Simulation summary

With r2SCAN+rVV10, we obtain for the etch step (*Si)GeHF2 → *SiF + GeHF(g) (GeHF leaving) on Si(111), with one H on each top Si atom (1.15 nm² cell) a length of the new Si-F bond in the product of 1.62 Å.
Calculations on the etch step (*O)2Si(CH3)2 + HF(g) + HF(g) → (*O)2SiF(CH3) + CH4(g) + HF(g) (HF replacing CH3, with a second HF as the proton's relay) on a-SiO₂ surface at a coverage of 4.1 Si-CH₃ nm⁻² (at the Si that starts bonded to O at 1.64, O at 1.65, C at 1.84 and C at 1.85 Å, whose 1.85 Å bond breaks, 1.45 nm² cell) with r2SCAN+rVV10 (remark: may include the release of crowding strain; one patch of a glass that a learned potential made; one site of one small amorphous model) yield a length of the new Si-F bond in the product of 1.59 Å.